Computed values

crystal & symmetry & case & functional & remark & base-10 logarithm of the a-axis defect diffusivity in cm²/s at 300 °C \\
\hline
HfSi & Pnma & Si vacancy & PBEsol + transition-state theory with r2SCAN vibrations & the same calculation in r2SCAN missed its lab check on diffusion in compounds & -31.6 \\